1. 2H-NbLiS₂ (#194): HSE06 with spin–orbit coupling undoped Seebeck coefficient (c, 600 K) -216 μV/K
2. Ga₂S₃ (#8): r²SCAN with spin–orbit coupling undoped Seebeck coefficient (best conducting, 900 K) -402 μV/K, undoped Seebeck coefficient (second, 900 K) -1109 μV/K, undoped Seebeck coefficient (third, 900 K) -1031 μV/K
3. BaLaAuTeSe2 (Cmcm): r²SCAN with spin–orbit coupling undoped Seebeck coefficient (600 K) 94 μV/K
4. Sb₂S₃ (#2): r²SCAN with spin–orbit coupling undoped Seebeck coefficient (900 K) -426 μV/K
5. In₃CuP₂Te₂ (#115): HSE06 with spin–orbit coupling undoped Seebeck coefficient (300 K) -683 μV/K
6. TaZnO₃ (#2): r²SCAN with spin–orbit coupling undoped Seebeck coefficient (best conducting, 900 K) -9 μV/K, undoped Seebeck coefficient (second, 900 K) -971 μV/K, undoped Seebeck coefficient (third, 900 K) -570 μV/K
7. ordered Ba₁.₅Ca₀.₅Ge (#72): r²SCAN with spin–orbit coupling (remark: The undoped crystal's own electrons and holes change the coefficient by 10 μV/K or more up to 10¹⁸ per cm³ at 300 K, up to 10¹⁹ at 600 K and up to 10²⁰ at 900 K, and the second set's often at heavier doping and lower temperature too. Those values, of which some even have their sign reversed, hang on the gap, and on giving electrons and holes the same relaxation time. r2SCAN usually makes a gap too narrow. HSE06 gives these bands a gap of 0.33 eV) undoped Seebeck coefficient (b, 300 K) 6 μV/K, undoped Seebeck coefficient (b, 900 K) 59 μV/K
8. Bi₂Se₃ (#11): r²SCAN with spin–orbit coupling (remark: The undoped crystal's own electrons and holes change the coefficient by 10 μV/K or more up to 10¹⁹ per cm³ at 600 K and up to 10²⁰ at 900 K, and the second set's often at heavier doping and lower temperature too. Those values, of which some even have their sign reversed, hang on the gap, and on giving electrons and holes the same relaxation time. r2SCAN usually makes a gap too narrow. HSE06 gives these bands a gap of 0.62 eV) undoped Seebeck coefficient (second, 900 K) 14 μV/K
9. InLaTe₂ (#38): HSE06 with spin–orbit coupling undoped Seebeck coefficient (c, 300 K) 25 μV/K
10. SrBiS2F (P4/nmm): HSE06 with spin–orbit coupling undoped Seebeck coefficient (300 K) -281 μV/K
11. InBiS₂ (#166): r²SCAN with spin–orbit coupling (remark: The undoped crystal's own electrons and holes change the coefficient by 10 μV/K or more up to 10²¹ per cm³ at 300 K, up to 10²¹ at 600 K and up to 10²¹ at 900 K, and the second set's often at heavier doping and lower temperature too. Those values, of which some even have their sign reversed, hang on the overlap, and on giving electrons and holes the same relaxation time. r2SCAN can close a real gap. HSE06 gives these bands no gap) undoped Seebeck coefficient (300 K) -1 μV/K
12. ordered Ge₀.₄₃₇₅Si₀.₅₆₂₅ (#6): HSE06 with spin–orbit coupling undoped Seebeck coefficient (600 K) -34 μV/K, undoped Seebeck coefficient (900 K) -13 μV/K
13. La₂Li₂Si₃ (#63): r²SCAN with spin–orbit coupling (remark: The undoped crystal's own electrons and holes change the coefficient by 10 μV/K or more up to 10²⁰ per cm³ at 300 K, up to 10²¹ at 600 K and up to 10²¹ at 900 K, and the second set's often at heavier doping and lower temperature too. Those values, of which some even have their sign reversed, hang on the overlap, and on giving electrons and holes the same relaxation time. r2SCAN can close a real gap) undoped Seebeck coefficient (a, 300 K) -18 μV/K, undoped Seebeck coefficient (b, 300 K) 0 μV/K, undoped Seebeck coefficient (b, 600 K) -3 μV/K
14. paraelectric Sn₂P₂S₆: r²SCAN with spin–orbit coupling undoped Seebeck coefficient (best conducting, 900 K) -670 μV/K, undoped Seebeck coefficient (second, 900 K) -384 μV/K
15. CuCaN (#131): HSE06 with spin–orbit coupling undoped Seebeck coefficient (a, 900 K) -434 μV/K, undoped Seebeck coefficient (c, 900 K) -764 μV/K
16. Ba2YAg5S6 (C2/m): r²SCAN with spin–orbit coupling undoped Seebeck coefficient (third, 900 K) -32 μV/K